As4Ge2Sr3 [P2_1/c] was studied in r²SCAN+rVV10, where its magnetic moment per atom equals 0.00 μ_B/atom.